crystal & symmetry & case & functional & result \\
\hline
Ca4TaSbN6 & C2, No. 5 & - & PET-OMat-S+D3(BJ) (machine-learned potential) & shear modulus (Hill average) 47.03 GPa; Young's modulus (Hill average) 124.0 GPa; highest zone-centre vibration of the computed cell 751.4 cm⁻¹; energy of mixing from Ca2TaN3 and Ca2SbN3 in the C2/c structure 29.46 meV/atom; Poisson's ratio (Hill average) 0.319; longitudinal speed of sound in a polycrystal 6.033 km/s \\
CdSnBr4 & C2/m & - & r²SCAN+rVV10 & volume 31.4 Å³ per atom \\
indium vanadate (InVO4) & Cmcm, No. 63 & biaxial ε∥ = +0.75%, (100) plane & HSE06 & calculated band gap 4.71 eV \\
HfAuCu4 & F-43m, No. 216 & external pressure of 8 GPa & MS-B86bl & volume 12.9 Å³ per atom \\